Relaxed structures from a DFT study of B on Si's site next to Si on Hf's site in HfSiO4 (I41/amd)

They can include metastable forms, forms that only their symmetry keeps from distorting, and reference structures, such as a clean host or a free molecule. Many lattices were held, and may come from another functional. Learned potentials proposed many of the starting structures, and made any amorphous part.

A supercell with the defect (1 B, 29 Hf, 120 O and 30 Si atoms, charge -2, net moment 1 μB), relaxed in HSE06:
180
Lattice="9.8718 3.2906 8.9562 3.2906 -9.8718 -8.9562 -3.2906 9.8718 -8.9562" pbc="T T T"
O -0.014 0.436 -16.796
Si -0.005 1.648 -15.67
O 1.199 -1.611 -15.242
O 1.328 1.646 -14.815
Hf 3.182 1.644 -14.147
O 3.299 -0.445 -13.771
O -0.031 3.786 -12.987
Si 3.289 -1.649 -12.684
O 2.095 -4.933 -12.276
O 2.081 1.645 -12.277
O 4.526 1.644 -12.232
Si -0.177 1.643 -11.986
O 2.087 -1.659 -11.59
O 4.509 -1.649 -11.607
Si 3.313 -4.931 -11.198
Si 3.269 1.642 -11.201
Hf 0 4.887 -11.2
O 6.587 0.427 -10.778
O 6.582 2.862 -10.781
O -0.047 0.528 -10.644
O -0.046 2.762 -10.646
O 3.307 -6.147 -10.125
O 3.307 -3.723 -10.11
O 3.282 0.428 -10.106
O 3.283 2.856 -10.106
Hf 3.291 -8.225 -9.692
Hf 3.284 -1.646 -9.698
Si 6.56 1.646 -9.701
Hf 3.288 4.928 -9.707
B -0.014 1.646 -9.586
O 1.212 -1.637 -9.286
O 5.369 -1.65 -9.29
O -1.218 4.943 -9.28
O 1.217 4.929 -9.288
O 5.36 4.94 -9.315
O 1.132 1.645 -8.681
O 5.389 -4.935 -8.625
O 5.341 1.632 -8.629
O 7.775 1.649 -8.616
O -1.221 8.216 -8.619
Hf 3.304 -4.957 -8.197
Si 6.581 -1.648 -8.207
Hf 3.218 1.643 -8.249
Si 0.002 4.939 -8.211
Si 6.563 4.941 -8.22
O 3.28 -7.013 -7.84
O 3.293 -2.863 -7.791
O 3.276 -0.435 -7.801
O 3.29 3.721 -7.798
O 3.305 6.146 -7.798
O 6.515 3.714 -7.159
O 6.518 6.168 -7.159
O 6.578 -2.86 -7.126
O 6.583 -0.432 -7.129
O 0.008 3.738 -7.12
O 0.003 6.155 -7.129
Hf 0 1.646 -6.804
Hf 6.596 -4.954 -6.718
Si 3.285 -1.645 -6.715
Hf 6.566 1.654 -6.723
Si 3.309 4.932 -6.714
Hf -0.011 8.239 -6.711
O 2.086 -4.955 -6.297
O 4.504 -4.967 -6.293
O 2.068 1.644 -6.333
O 4.496 1.638 -6.308
O 8.652 1.668 -6.296
O 2.08 8.211 -6.308
O 4.508 8.231 -6.306
O 8.542 4.938 -5.833
O 8.658 -1.657 -5.638
O 2.07 -1.64 -5.637
O 4.505 -1.627 -5.641
O 2.093 4.94 -5.635
O 4.518 4.934 -5.627
Hf 6.656 4.936 -5.255
Si 3.292 -4.963 -5.186
Hf 6.581 -1.645 -5.226
Si 3.279 1.642 -5.239
Si 9.856 1.676 -5.184
Hf 0.013 4.93 -5.227
Si 3.293 8.223 -5.227
O 6.594 -6.137 -4.82
O 6.579 -3.714 -4.809
O -0.003 0.426 -4.814
O 6.58 0.433 -4.814
O 0.008 2.865 -4.816
O 6.591 2.863 -4.811
O -0.001 7.007 -4.807
O 6.598 7.01 -4.807
O 3.3 -3.683 -4.17
O 9.871 0.396 -4.167
O 3.281 2.858 -4.155
O 9.888 -3.719 -4.148
O 3.272 0.433 -4.15
O 3.302 7.009 -4.144
O 3.289 9.433 -4.141
O 9.83 2.8 -4.027
Si 6.581 -4.934 -3.734
Hf 3.282 -1.656 -3.731
Hf 9.883 -1.632 -3.729
Si 0.002 1.647 -3.744
Si 6.581 1.648 -3.733
Hf 3.331 4.932 -3.736
Si 6.584 8.226 -3.729
O 1.203 -1.651 -3.319
O 5.368 -1.641 -3.32
O 7.796 -1.643 -3.319
O 1.24 4.943 -3.321
O 5.439 4.936 -3.321
O 7.91 4.935 -3.231
O 7.802 -4.935 -2.661
O 1.215 1.646 -2.657
O 5.357 1.648 -2.663
O 5.364 8.222 -2.653
O 5.381 -4.925 -2.638
O 7.773 1.626 -2.629
O 7.779 8.25 -2.627
Hf 9.878 -4.932 -2.244
Si 6.581 -1.646 -2.24
Hf 3.285 1.638 -2.239
Hf 9.868 1.695 -2.242
Si 6.627 4.938 -2.218
Hf 3.292 8.229 -2.238
O 3.283 -2.875 -1.834
O 9.877 -2.847 -1.827
O 3.285 -0.443 -1.825
O 9.881 -0.416 -1.834
O 3.32 3.725 -1.834
O 3.317 6.147 -1.832
O 6.587 -2.859 -1.159
O 6.572 -0.436 -1.155
O 6.562 10.309 -1.151
O 6.594 3.72 -1.147
O 6.598 6.157 -1.149
Si 3.284 -1.665 -0.748
Si 9.877 -1.627 -0.75
Hf 6.577 1.642 -0.742
Si 3.322 4.936 -0.744
Hf 6.587 8.237 -0.738
O 4.505 1.638 -0.355
O 11.071 -4.929 -0.342
O 2.088 1.646 -0.339
O 8.648 1.638 -0.326
O 4.505 8.225 -0.331
O 4.505 -1.671 0.325
O 8.658 -1.623 0.326
O 11.091 -1.637 0.335
O 8.725 4.937 0.297
O 4.538 4.952 0.33
Hf 6.579 -1.648 0.746
Si 9.867 1.645 0.745
Hf 6.65 4.938 0.73
Si 3.304 1.641 0.75
Hf 6.569 11.543 0.763
O 6.56 0.43 1.162
O 6.575 2.857 1.162
O 6.595 7.019 1.158
O 6.578 9.449 1.169
O 3.347 0.405 1.794
O 9.875 0.427 1.825
O 9.864 2.845 1.836
O 3.354 2.878 1.793
Hf 9.885 -1.647 2.24
Si 6.55 1.645 2.249
Si 6.586 8.23 2.243
O 5.381 4.95 2.649
O 7.806 4.939 2.632
O 5.35 1.646 3.34
O 7.783 1.637 3.313
O 7.802 8.221 3.32
Hf 9.859 1.653 3.73
Si 6.594 4.941 3.723
O 9.871 -0.434 4.143
O 6.598 3.728 4.806
Hf 6.552 1.647 5.216
O 8.647 1.639 5.631
O 8.661 4.941 6.3
Si 9.857 1.643 6.715
O 9.863 2.861 7.787
